Calculated properties

SiCl3N(CH3)2 adsorbed on Si-terminated ZrSi2(021) (axes c < a < b)
functional: r²SCAN+rVV10//rev-vdW-DF2
remark: the same calculation in rev-vdW-DF2 missed its lab check
adsorption energy E_ads (negative = bound): -0.70 eV
ΔE_form against gas-phase CH4, NH3, SiH4, HCl and H2: -1.70 eV

La(iPrCp)3 adsorbed on bare Cu(111), coverage 0.67 per nm², intact
functional: vdW-DF2
remark: the same calculation in r2SCAN+rVV10 missed its lab check
adsorption energy (negative if bound): -1.05 eV

Ti(NMe2)4 adsorbed on bare C54-TiSi2(001), coverage 0.64 per nm², intact
functional: rev-vdW-DF2
remark: not checked against measurements; partly dissociated, with a bond stretched by over 18%; the thin slab distorts; the surface is metastable, as it has a lower form
adsorption energy (negative if bound): -2.78 eV

(bis(trimethylsilyl)amido)diethylindium adsorbed on hydroxylated α-Al2O3(0001), with 15.3 bridging OH per nm², coverage 0.73 per nm², intact
functional: HSE06-D3//r²SCAN+rVV10
remark: not checked against measurements
adsorption energy (negative if bound): -1.80 eV

CO adsorbed on Ru(0001) precovered with 5.9 N per nm², 1.02 nm² cell
functional: optB88-vdW//rev-vdW-DF2
remark: the same calculation in rev-vdW-DF2 missed its lab check on clean surfaces
adsorption energy E_ads (negative = bound): -1.87 eV
weakening of adsorption relative to the clean surface (positive if weaker): 0.11 eV

AlEt3 adsorbed on a free sheet of graphene, coverage 0.77 per nm², intact
functional: rev-vdW-DF2//r²SCAN+rVV10
remark: not checked against measurements; counts from the monomer, though the vapour can be largely dimers
adsorption energy (negative if bound): -0.68 eV

NO on fluorinated monoclinic ZrO2(-111) with 18.0 F/nm², coverage 0.75 per nm², intact
functional: HSE06-D3//r²SCAN+rVV10
remark: not checked against measurements; the surface is metastable, as it has a lower form
adsorption energy (negative if bound): -0.35 eV

RhCp(CO)2 adsorbed on Rh(111) precovered with 1.9 (Cp) per nm², 1.57 nm² cell
functional: RPBE//rev-vdW-DF2
remark: the same calculation in rev-vdW-DF2 missed its lab check on clean surfaces
adsorption energy E_ads (negative = bound): -0.94 eV

SiMe3(NMe2) adsorbed on a free monolayer of WS2, coverage 0.72 per nm², intact
functional: r²SCAN+rVV10
remark: not checked against measurements
adsorption energy (negative if bound): -0.53 eV

atomic H adsorbed on fluorinated anatase TiO2(101), with 5.2 terminal F and 5.2 bridging F per nm², coverage 0.86 per nm²
functional: r²SCAN+rVV10
remark: not checked against measurements; a self-trapped state could be lower; the gap nearly closes, so it's sensitive to the cell and method
adsorption energy (negative if bound): -2.23 eV
binding energy relative to ½ H2 (negative = more stable than ½ H2): 0.11 eV

SiMe3Cl adsorbed on dried amorphous SiO2, with strained, exposed Si and 1.4 free OH per nm², coverage 0.69 per nm², intact
functional: CCSD(T)-corrected RPA+rSE//r²SCAN+rVV10
remark: not checked against measurements; one small patch, and a learned potential made the glass; the surface is metastable, as it has a lower form
adsorption energy (negative if bound): -0.60 eV

N2H4 adsorption complex on Si0.5Ge0.5(100)-(2x1) at an chlorine coverage of one atom per dimer atom, coverage 0.82 per nm², intact
functional: rev-vdW-DF2//r²SCAN+rVV10
remark: not checked against measurements; one random arrangement of the alloy
adsorption energy (negative if bound): -0.67 eV

CH3 on Si/Ti-terminated Ti5Si3(0001)
functional: optB88-vdW//rev-vdW-DF2
remark: the same calculation in rev-vdW-DF2 missed its lab check; the program warned about an electronic state
adsorption energy E_ads (negative = bound): -3.12 eV
ΔE_f [CH4(g)/H2(g) reference]: -0.71 eV

SnCl4/(2×2)-O/Ir(111) with a quarter monolayer of fcc-site O, coverage 0.98 per nm², intact
functional: rev-vdW-DF2
remark: not checked against measurements; at best metastable, as a reacted form is lower in r2SCAN+rVV10
adsorption energy (negative if bound): -2.25 eV

SiH2(NHtBu)2 adsorbed on TiN(111), with a full layer of NH in the places of the next N, coverage 0.68 per nm², intact
functional: r²SCAN+rVV10
remark: not checked against measurements; an idealized termination
adsorption energy (negative if bound): -0.87 eV

SiMe2(NMe2)2 adsorbed on fluorinated wurtzite ZnO(10-10), with 11.9 F per nm², coverage 0.75 per nm², intact
functional: ωB97M-V//r²SCAN+rVV10
remark: not checked against measurements; the surface is metastable, as it has a lower form; a bond of the surface opens
adsorption energy (negative if bound): -1.70 eV

HfCp2Me2 adsorbed on Mo(110), with half a layer of O in threefold hollows (2×1), coverage 0.89 per nm², intact
functional: rev-vdW-DF2
remark: not checked against measurements; at best metastable, as a reacted form is lower in r2SCAN+rVV10
adsorption energy (negative if bound): -1.18 eV

atomic H adsorbed on Si(100)-(2×1), with one F on each dimer atom, coverage 0.85 per nm²
functional: RPBE-D3//r²SCAN+rVV10
remark: not checked against measurements; a bond of the surface opens
adsorption energy (negative if bound): -1.39 eV
binding energy relative to ½ H2 (negative = more stable than ½ H2): 0.90 eV

HBr/MgO(100) adsorption system with a bare substrate, coverage 0.71 per nm², intact
functional: ωB97M-V//r²SCAN+rVV10
remark: not checked against measurements; at best metastable, as a reacted form is lower in r2SCAN+rVV10
adsorption energy (negative if bound): -0.25 eV

trimethyl(pyrrolidino)silane adsorbed on hydroxylated monoclinic HfO2(-111), with 2.3 terminal OH and 2.3 bridging OH per nm², coverage 0.76 per nm², intact
functional: HSE06-D3//r²SCAN+rVV10
remark: not checked against measurements
adsorption energy (negative if bound): -1.45 eV

EtSH adsorbed on GaN(0001), with OH on three in four of the top Ga atoms and H2O on the rest, coverage 0.95 per nm², intact
functional: RPBE-D3//r²SCAN+rVV10
remark: not checked against measurements; the slab has an unscreened polarization field; the surface is metastable, as it has a lower form
adsorption energy (negative if bound): -0.49 eV

SiMe2(NMe2)2 adsorbed on bare monoclinic WO3(001), coverage 0.92 per nm², intact
functional: RPBE-D3//r²SCAN+rVV10
remark: not checked against measurements; the gap nearly closes, so it's sensitive to the cell and method
adsorption energy (negative if bound): -1.21 eV

SiMe2Cl2 adsorbed on bare NiAl(110), coverage 1.08 per nm², intact
functional: r²SCAN+rVV10
remark: this method missed its lab check; at best metastable, as a reacted form is lower in r2SCAN+rVV10
adsorption energy (negative if bound): -0.43 eV

CH3CH(CH3)NH2 adsorbate on a Ni/Si-terminated NiSi(010) slab (bulk axes b < a < c)
functional: rev-vdW-DF2
remark: this method missed its lab check
adsorption energy E_ads (negative = bound): -1.54 eV
formation energy E_f with respect to gaseous CH4, NH3 and H2: 0.54 eV

NMe3 adsorbed on bare α-MoO3(010), coverage 0.77 per nm², intact
functional: r²SCAN+rVV10
remark: the gap nearly closes, so it's sensitive to the cell and method
adsorption energy (negative if bound): -0.55 eV

AlH(CH3)2 on RuAl(100) with Al termination and an O precoverage of 16.7 per nm², 1.07 nm² cell
functional: rev-vdW-DF2
remark: this method missed its lab check on clean surfaces; the surface itself rearranges; an adsorbed state may be short-lived; it may split as it lands; the layer has a lower arrangement that the search missed
adsorption energy E_ads (negative = bound): -2.05 eV
weakening of adsorption relative to the clean surface (positive if weaker): -0.06 eV

CF4(ads) on clean W(110), coverage 0.88 per nm², intact
functional: rev-vdW-DF2
remark: the same calculation in r2SCAN+rVV10 missed its lab check
adsorption energy (negative if bound): -0.14 eV

SiPh(OMe)3 adsorbed on amorphous Si2N2O with 1.7 NH2, 3.4 OH and 3.4 NH per nm², coverage 0.85 per nm², intact
functional: rev-vdW-DF2//r²SCAN+rVV10
remark: not checked against measurements; one small patch, and a learned potential made the glass; the surface is metastable, as it has a lower form
adsorption energy (negative if bound): -0.92 eV

SiH2F2 on the Mo/Si-terminated (110) surface of tetragonal MoSi2
functional: RPBE//rev-vdW-DF2
remark: the same calculation in rev-vdW-DF2 missed its lab check
adsorption energy E_ads (negative = bound): -0.56 eV
formation energy E_f with respect to gaseous HF, SiH4 and H2: -2.78 eV

ZnCl2 adsorbed on hydroxylated β-Ga2O3(010) with 5.8 terminal OH and 5.8 bridging OH per nm², coverage 0.73 per nm², intact
functional: ωB97M-V//r²SCAN+rVV10
remark: not checked against measurements; partly dissociated, with a bond stretched by over 18%
adsorption energy (negative if bound): -1.94 eV

benzaldehyde adsorbed on bare RuO2(110), coverage 0.85 per nm², intact
functional: vdW-DF2
remark: the same calculation in r2SCAN+rVV10 missed its lab check
adsorption energy (negative if bound): -1.52 eV

CH3CHCHCCH on Al/Ir-terminated IrAl(110)
functional: RPBE//rev-vdW-DF2
remark: the same calculation in rev-vdW-DF2 missed its lab check
adsorption energy E_ads (negative = bound): -1.52 eV
ΔE_f [CH4(g)/H2(g) reference]: 6.19 eV